We ran r²SCAN on La3Ru2Sn3 (C2/m, monoclinic) and found that its shear modulus G is 34 GPa and its modulus of elasticity in tension is 87 GPa.

When Cu2MgSiSe3S (Cm) is calculated with HSE06, the computed lowest direct bandgap is 2.22 eV, the computed E_g (with SOC) is 2.19 eV, the ρ_calc is 4.36 g/cc and the energy relative to competing phases is 7 meV per atom.

We ran r²SCAN on CeOs3B2 (P6/mmm) and found that its ρ_calc is 15.11 g/cc, its energy relative to competing phases is 42 meV per atom, its atomisation energy per atom is 7.19 eV per atom and its density of states at the Fermi energy is 0.68 per eV per atom.

We ran the study of a defect (r2SCAN, against HSE06's band edges) on interstitial Fe in ScSe2 (C2/m) and found that its formation energy of the defect with the Fermi level at mid-gap, under growth conditions that favour it is 1.15 eV and its formation energy of the interstitial with the Fermi level at midgap, referenced to the pure element is 0.19 eV.